Simulation summary

TiW₆ (space group Fmmm, No. 69)
functional: EAM (force field)
average volume per atom: 16.1 A^3/atom